Calculated properties

With DFT (LDA), we obtain for a neutral Sn vacancy in 2H-SnS2 in P-3m1 (27-atom cell) (remark: doubtful: the moment doesn't fit the electron count, so bands are partly filled on this k-mesh) a theoretical maximum gap around the Fermi energy of 0.768 eV and a theoretical highest occupied to lowest unoccupied eigenvalue gap of 0.000 eV. Experiment gives SnS2 (P-3m1) a band gap of 2.28 eV (single crystal, p-type, halogen-free vapor transport, 5% excess sulfur).
Calculations on Ba6Ge3Si2SnZn6 in P-62m with PET-MAD-S 1.6 (machine-learned potential) yield an enthalpy of formation of -0.58 eV per atom.
Calculations on MnPd5 in C2/m with r2SCAN+rVV10 (remark: not the ground state) yield a magnetic moment of 0.93 μ_B/atom.
With MS-B86bl, we obtain for P substituting for Te (3-fold site) in Sn2Te3 in R-3m (1 in 21) (remark: doubtful) a density of states N(E) averaged over approximately EF ± 0.4 eV of 0.434 states/eV per atom.
Calculations on GeMg3Pt12 in P4/mmm with HISS yield a density of states N(E) averaged over approximately EF ± 0.4 eV of 0.523 states/eV per atom.
Calculations on a neutral I vacancy (V_I) in Bi2ILaO4 in P4/mmm (32 atoms per supercell, pure elements as reference) with r2SCAN+SOC (remark: doubtful: it includes the strain energy of another functional's geometry) yield an energy of formation of 2.16 eV.
With MACE-MPA-0 (machine-learned potential), we obtain for a neutral Cu interstitial in BaSe2O5 in C2/c (32-atom cell, from the pure elements) (remark: doubtful: it includes the strain energy of another functional's geometry) an energy of formation of 1.48 eV.
Calculations on the (11-20) surface of Ti2Mo3 in R-3m (6.6 Å film) with hybrid DFT (HSE06) (remark: doubtful: it includes the strain energy of another functional's geometry) yield a surface energy of 2.65 J/m2.
Calculations on RbNaAgSb in P21/m with revPBE0 yield a theoretical maximum gap around the Fermi energy of 1.728 eV and a theoretical highest occupied to lowest unoccupied eigenvalue gap of 1.728 eV.
Calculations on ordered In0.5Ga0.5As0.5Sb0.5 in P2221 with hybrid DFT (HSE06) yield a theoretical band-gap energy of 0.17 eV.
Calculations on AsRhZr(10-10) surface in P-62m (film 17.2 angstroms in thickness) with HSEsol yield a theoretical band-gap energy of 0.00 eV.
Calculations on Mn substituting for Mo in MoIr3 in P63/mmc (1 in 6) with DFT-PBEsol yield a substitution energy E_sub of 0.74 eV.
With DFT (r2SCAN), we obtain for Al4CoNi2(0001) surface in R-3m (film 12.9 angstroms in thickness) a surface energy of 1.75 J/m2.
Calculations on a (110) film of BaSrIn (about 14 Å thick, with Ca for the outermost Ba) with DFT-PBEsol yield a mean nearest-neighbor separation of 3.371 Å, a distance between the outermost atomic planes of 11.38 Å and a substituent–host nearest-neighbor distance in the film of 3.245 Å.
Calculations on a neutral Pt antisite on the Ni site (Pt_Ni) (site 1 of 4) in FeMnNi4Pt2 in Pmm2 (32-atom supercell) with DFT-PBEsol yield a density of states N(E) averaged over approximately EF ± 0.4 eV of 0.786 states/eV per atom, a spin polarisation of the electronic states near the Fermi level of -14.80 %, a net spin magnetisation per cell of 38.34 μ_B and a maximum spin magnetic moment on a single atom of 3.475 μ_B.
With DFT-PBEsol, we obtain for Gd substituting for Nb in NbO in Pm-3m (1 in 12) a density of states N(E) averaged over approximately EF ± 0.4 eV of 0.354 states/eV per atom, a spin polarisation of the electronic states near the Fermi level of -2.90 %, a net spin magnetisation per cell of 6.895 μ_B and a maximum spin magnetic moment on a single atom of 6.715 μ_B.